When the hexagonal stacking band of 4 layers on (111) in InAs [F-43m, cubic] (both faces together, repeated every 56 Å) is calculated with HSE06 on r2SCAN geometries (remark: not checked against measurements; the cell has little or no gap), the calculated Eg without the fault is 0.345 eV.

We ran PBEsol on r2SCAN+rVV10 geometries on a freestanding Hf0.5Zr0.5O2 membrane with (101) faces and 8 cation layers, derived from the polar oIII polymorph (Pca2_1) (polar axis c, Hf and Zr in alternate planes, with 1 × (O²⁻ added on the positive face and O²⁻ taken off on the negative face) per 37 Å² cell) (remark: not checked against measurements) and found that its energy of the uncleaved crystal above the bulk monoclinic phase (space group P21/c) is 55.2 meV per cation.

When LuOs2Si2 [I4/mmm, tetragonal] (r2SCAN structure) is calculated with PBEsol + Boltzmann transport with a constant relaxation time (remark: the same calculation in r2SCAN missed its lab check on Hall coefficients for a constant mean free path), the ordinary RH at 295 K (H ∥ a, low-field limit, negative if electron-like) is 1.56 ×10⁻¹⁰ m³/C, the RH (ordinary, B → 0, B ∥ c, T = 295 K, negative if electron-like) is 3.38 ×10⁻¹⁰ m³/C and the ordinary Hall coefficient R0 in the weak-field limit at 295 K, averaged over directions (negative for electron-like carriers) is 2.17 ×10⁻¹⁰ m³/C.

When a surface Hf atom (bonded to 6 O, and to P of the adsorbate; 1.1 Å below the adsorbate-free surface's top heavy atom) beside intact adsorbed PH3 on bare m-HfO2(-111) surface (coverage 0.76 per nm²) is calculated with r2SCAN on r2SCAN+rVV10 geometries, the Bader effective charge of hafnium in the ground state is 2.61 e and the Q_Bader of Hf (final state, incl. core-hole charge) is 2.71 e.

We ran r2SCAN-D4//ωB97X-D3(BJ) on electron-impact cracking of MnBr(CO)4 gas to Mn(CO)4⁺ + Br + 2e⁻ (remark: not checked against measurements; a ground state's spin is unsure) and found that its thermodynamic energy threshold E_thr at 0 K is 11.25 eV.

We ran a collision-limit estimate on PBE0-D3(BJ) on the gas-phase reaction YCp3(CO) → YCp3 + CO (remark: not checked against measurements) and found that its log10 of an upper bound on the high-pressure rate constant in s⁻¹ at 200 °C is 11.8 and its log10 of an upper bound on the high-pressure rate constant in s⁻¹ at 300 °C is 12.8.

We ran ωB97M-V/SMD//B3LYP-D4 on the aqueous cleavage of the In-N bond of In(OH)2(H2O)-NHIn(OH)2(H2O) (a cluster model of InN) by HCl (3 further explicit waters, etchant at 1 mol/L, its parts already together, a path on which the metal first binds the new group) (remark: this method missed its lab check; no saddle was found, so a constrained structure stands in for it; includes the metal's uptake of water; the metal may hold too few waters; forms with a further bridge, which can be much lower, were left out) and found that its ΔG‡(TS1) vs. separated reactants (In–Cl formation, 25 °C) is -61.7 kJ/mol.

When an N atom (in N2; bonded to N, and to Ru of the surface) of reacted N2O (split into N2 (on Ru) and O (on Ru)) on bare Ru(0001) (coverage 0.99 per nm²) is calculated with PBEsol ΔSCF on r2SCAN+rVV10 geometries (remark: not checked against measurements; other products may be lower), the N 1s BE shift vs. N bound to N in N2O(g), with the adsorbate-free surface's work function added is -2.98 eV.

We ran DFT-PBEsol on a random distribution of Al on the Co sublattice of CoAl [Pm-3m, cubic] (2.8 per 100 lattice sites, or 6% of the Co sites) and found that its rms displacement u_rms of atoms from their lattice sites is 0.06 Å and its largest principal strain against the perfect crystal at equal volume (in any cell, uncertain by up to 2 points) is 0.1 %.

When V_N defect in the interface region of Si2N2O on Si(001) (0.4 Å into the amorphous Si2N2O from interface 1, total charge +1, reaction: among the atoms of the N vacancy + H2, a step that breaks Si-Si and H-H and forms Si-H, Si-H and Si-H) is calculated with HISS + transition-state theory with a kT/h prefactor (remark: one path at one site in one model; a more direct path may be much lower; the H2 is bound to the site; not checked against measurements), the common logarithm of the zero-point-corrected back-reaction rate in s⁻¹ at 125 °C is -12.6 and the common logarithm of the zero-point-corrected back-reaction rate in s⁻¹ at 400 °C is -2.0.

When a C atom (bonded to 3 H and N; one of 6 alike) of intact adsorbed SiH(NMe2)3 on clean (0001)-oriented α-Al2O3 surface (coverage 0.73 per nm²) is calculated with PBEsol ΔSCF on r2SCAN+rVV10 geometries (remark: its lab check passed, but had no case like this), the BE(C 1s) relative to E_vac of the surface prior to adsorption (single-line experimental calibration) is 291.43 eV.

When O-deficient Sn-doped monoclinic HfO2 (P21/c), 6.25% of cations replaced by Sn and 3.12% of O sites vacant without charge compensation (stress-free, one quasi-random Hf30Sn2O62 cell) is calculated with HSE06 on r2SCAN+rVV10 geometries (remark: not checked against measurements), the highest occupied state relative to that of the ferroelectric Pca2_1 phase (anion alignment) is -0.18 eV and the conduction-band offset relative to the polar Pca21 phase (anion-aligned) is 0.22 eV.

We ran DFT-HSE06 on Ru migration by the interstitial mechanism in BN [F-43m] (path: the lowest for long-range travel, charge +1) (remark: not checked against measurements) and found that its migration energy barrier is 2.27 eV.

We ran HSE06 on r2SCAN geometries on an O atom (bonded to 3 In at 2.02 to 2.06 Å) in amorphous-phase In2O3 (defect-free, quenched sample 2) (remark: such values missed their lab check; a learned potential made the glass) and found that its ¹⁷O NMR quadrupolar coupling parameter C_Q is 5.76 MHz.

We ran r2SCAN-D4//ωB97X-D3(BJ) on the gas-phase dissociative ionization e⁻ + Co(allyl)(CO) → Co(CO) + allyl⁺ + 2 e⁻ (remark: not checked against measurements) and found that its thermodynamic energy threshold E_thr at 0 K is 11.00 eV.

We ran ωB97X-D3(BJ) on gaseous InClI⁺ (singlet, cation of: chloroiodoindium) and found that its energy of zero-point vibrations is 0.054 eV.

When V_O with added H near the a-Al2O3/a-InGaZnO4 interface (2.4 Å into the amorphous InGaZnO4 from interface 1) is calculated with DFT-r2SCAN (remark: one site in one model; shallow levels aren't counted; the passivant doesn't stay bonded at the defect; a nearby site is lower; a lower state of another sort isn't counted; includes a wider rearrangement of the stack), the thermodynamically stable charge state for all Fermi levels in the gap of amorphous InGaZnO4 is 3 e.

We ran DFT-r2SCAN on an O atom (bonded to 3 Ga; 3.74 Å from the defect) at an O vacancy holding two H (charge +2; as one H on metal and a hydroxyl; the missing O was bonded to 3 Ga; nearest metals Ga at 1.8 Å, Ga at 1.9 Å, Ga at 2.4 Å, Ga at 3.1 Å and Ga at 3.5 Å) in amorphous-phase Ga2O3 (remark: not checked against measurements; a learned potential made the glass; without the cell's charged background, about 0.2 eV higher per unit of positive charge; with the core hole its sign may differ) and found that its initial-state oxygen 1s core-electron binding energy minus its mean value in the film without defects is 0.44 eV and its ΔEB(O 1s, initial state) with respect to the same site in the defect-free cell is -0.08 eV.

We ran scalar-relativistic LDA on an isolated neutral C–Y atom pair (lowest electronic state found, classical scattering by the repulsive part of the potential, by centre-of-mass energy) (remark: not checked against measurements) and found that its diffusion cross section at 100 eV is 2.45 Å², its diffusion cross section at 300 eV is 1.44 Å², its diffusion cross section at 1000 eV is 0.659 Å² and its diffusion cross section at 3000 eV is 0.284 Å².

When an O vacancy in amorphous InGaZnO4 of low density (5.24 g/cm³) (168-atom sample no. 2) is calculated with HSE06 + transition-state theory with r2SCAN prefactors (remark: a learned potential made the glass; not checked against measurements), the log10 of the effective defect diffusivity in cm²/s at 100 °C, Fermi level at the conduction band minimum, including trapping at charge 0 is -25.4, the log10 of the effective defect diffusivity in cm²/s at 200 °C, Fermi level at the conduction band minimum, including trapping at charge 0 is -20.3, the log10 of the effective defect diffusivity in cm²/s at 300 °C, Fermi level at the conduction band minimum, including trapping at charge 0 is -17.1 and the log10 of the effective defect diffusivity in cm²/s at 400 °C, Fermi level at the conduction band minimum, including trapping at charge 0 is -14.9.

When perovskite SrTiO3 with 1 Hf for Ti in 4 formula units ((001) film at +1% biaxial strain, space group P1, pseudocubic axes a ≤ b) is calculated with DFT (LDA) (remark: not checked against measurements; for one orientation of the dopants), the a-axis lattice constant is 3.942 Å, the cell parameter along the b axis is 3.942 Å, the lattice parameter c is 3.888 Å, the volume per formula unit is 60.41 Å^3, the average M–X–M angle between connected octahedra is 164.9 ° and the largest absolute difference between a cell angle and 90° is 0.2 °.

When the fcc Rh(111) / 7.1 H atoms per nm² / fcc Rh(111) junction (listed from the bottom up, close-packed rows parallel, the two leads aligned) is calculated with r2SCAN + Landauer transport (remark: this method missed its lab check on sharp joins of pure metals; an idealized interface; it has moments that may be an artifact), the RA product is 0.0522 fΩ m², the mean electron reflectivity is 10.3 % and the areal Landauer conductance is 1.982 ×10¹⁵ S/m².

We ran DFT-PBEsol on hexagonal wurtzite GaN having Zn on 18.8% of its cation sites and compensating vacancies on 6.25% of its N sites (stress-free, one quasi-random Ga39Zn9N45 cell, single domain) (remark: not checked against measurements; the gap is narrow, which makes responses unsure) and found that its elastic tensor component C11 is 274 GPa, its elastic tensor component C12 is 109 GPa, its elastic tensor component C13 is 86 GPa, its elastic tensor component C33 is 299 GPa and its elastic tensor component C44 is 69 GPa.

We ran r2SCAN+rVV10 on initially bare rutile TiO2(110), after adsorbing 7.8 HF per nm² (1.15 nm² cell) (remark: a rebuilt layer, which a real surface needn't reach; sensitive to the slab's thickness) and found that its highest occupied state of the slab's upper half relative to the vacuum level is -7.39 eV and its E_LUMO − E_vac for the upper half of the slab is -5.00 eV.